Calculated properties

With r2SCAN+SOC, we obtain for Cs2GeBr6 in Fm-3m a hole mass (harmonic mean over directions) of 1.537 m_e.

Calculations on an atomically thin sheet of magnesium manganese oxide (MgMn₂O₈) in P3̄m1 (number of layers: 2) with rVV10 (remark: doubtful) yield a hole mass (harmonic mean over directions) of 2.130 m_e.

Calculations on InAl₃As₂Sb₂ in R3m with r2SCAN yield a hole mass (harmonic mean over directions) of 0.199 m_e.

With r2SCAN, we obtain for K2PbSnGeSe4 in Cm (remark: doubtful) a hole mass (harmonic mean over directions) of 0.332 m_e.